- Ga3BP3Sb [Amm2]: DFT (PBEsol) cell volume per atom 19.5 Å^3/atom
- AuNiO2 [R-3m]: DFT (r2SCAN) lattice parameter a 2.955 angstrom, unit-cell edge length c 18.07 angstrom, theoretical density 10.48 g/cm^3, average nearest-neighbor distance ⟨dNN⟩ 1.984 angstrom
- CdCu2GeTe4 [No. 121], +1.6% strain applied along the [001] axis: DFT (LDA) (remark: without LO-TO splitting) top zone-centre optical mode 220 cm⁻¹
- InAl5AsSb5 [P3m1]: rev-vdW-DF2 effective mass of electrons 0.07 m0
- FeNaS3 [No. 148], biaxially strained by +1% in the (0001) plane: DFT (r2SCAN) lowest zone-center optical phonon frequency (negative if imaginary) 81.65 cm⁻¹
- Sr4SnTe5 [I4/mmm]: DSH computed smallest direct gap 1.377 eV
- chalcopyrite CdSnAs2 [I-42d], +3% uniaxial strain along [110], other dimensions held: HISS computed smallest direct gap 0.476 eV; vs expt.: unstrained CdSnAs2 (chalcopyrite, I-42d): band gap = 0.26 eV (0 K)
- TlRb2PO4 [No. 44]: hybrid DFT (HSE06) computed band gap 5.05 eV
- Al2CaBa2As4 [No. 12]: r²SCAN+D3(BJ)-ATM cell volume per atom 26.7 Å^3/atom
- MoVP2 [No. 25], m/n superlattice, m = 3, n = 3: PBEsol+SOC computed band gap 0.00 eV
- Mo2BGe [No. 194]: DFT (LDA) density of states within about 0.2 eV of the Fermi energy 0.455 states/eV per atom
- SiSn [P63mc], -1.5% biaxial strain in the (0001) plane: r²SCAN+D3(BJ)+SOC strain energy per atom 6.086 meV per atom, mean in-plane normal stress in the tension-positive convention -2.480 GPa